DFT results

Task: estimate the PET-OMAD-S (machine-learned potential) result for tetragonal TaNbCu₃Ru₃ (P4mm).
Answer: elastic stiffness coefficient c44 113.1 GPa, Poisson's ratio from the Hill-averaged bulk and shear moduli 0.333, aggregate compressional wave velocity VP 5.141 km s⁻¹, vt (polycrystal) 2.575 km s⁻¹ and θD from the mean sound velocity 359.3 K

Task: estimate the WC result for rhombohedral NaInS₂ (R3̄m) (remark: doubtful: it includes the strain energy of another functional's geometry).
Answer: enthalpy of formation -0.91 eV atom⁻¹

Q: What does DFT-LDA give for tetragonal TaGeAs (I4mm) (remark: without LO-TO splitting)?
A: The maximum zone-center phonon frequency (no LO-TO splitting) is 247 1/cm.

Q: What does r2SCAN meta-GGA give for monoclinic Ti₈LiPtCu₂ (C2/m)?
A: The enthalpy of formation is -0.21 eV atom⁻¹.

Q: What does WC give for LuRh3B2 (P6/mmm)?
A: The calculated Eg is 0.00 eV.

Task: estimate the HSE06 hybrid DFT result for LiCu2AsS4 (I-42m) (remark: without LO-TO splitting).
Answer: maximum zone-center phonon frequency (no LO-TO splitting) 395 1/cm

Q: What does BEEF-vdW give for monoclinic ordered HfTe₂.₅Se₀.₅ (Pm)?
A: The enthalpy of formation is -0.64 eV atom⁻¹.

Task: estimate the MACE-MPA-0 (machine-learned potential) result for orthorhombic MgTa₂O₆ (Imm2).
Answer: softest optical mode frequency at q = 0 (negative if unstable) 68.64 1/cm

Task: estimate the BEEF-vdW result for orthorhombic Ti₃GeO₈ (Pmmm).
Answer: enthalpy of formation -2.70 eV atom⁻¹

Q: What does MACE-MPA-0 (machine-learned potential) give for rhombohedral ordered Ga₀.₄Sc₀.₆N (R3m)?
A: The volume per atom is 13.5 Å^3/atom.

Task: estimate the DFT (PBEsol) result for trigonal In₃Ga₂AlP₆ (P3m1).
Answer: incompressibility 74 GPa

Task: estimate the PET-OMat-S (machine-learned potential) result for orthorhombic SrRhO₃ (Imma).
Answer: softest optical mode frequency at q = 0 (negative if unstable) 84.89 1/cm

Q: What does PET-OMat-S (machine-learned potential) give for rhombohedral ordered In₀.₇₅Ga₀.₂₅P₀.₂₅Sb₀.₇₅ (R3m) (under 1 GPa)?
A: The volume per atom is 31.6 Å^3/atom.

Task: estimate the DFT (PBEsol) result for orthorhombic Ba₃Sr₄O₇ (Immm).
Answer: calculated Eg 2.30 eV

Q: What does HSE06 hybrid DFT give for rhombohedral ordered Rb₀.₈K₀.₂H (R3̄m) (under biaxial strain of -2% in the (0001) plane)?
A: The calculated direct band gap is 3.974 eV.

Q: What does DFT (PBEsol) give for tetragonal TaAu₂Cu (P4/mmm)?
A: The enthalpy of formation is -0.08 eV atom⁻¹.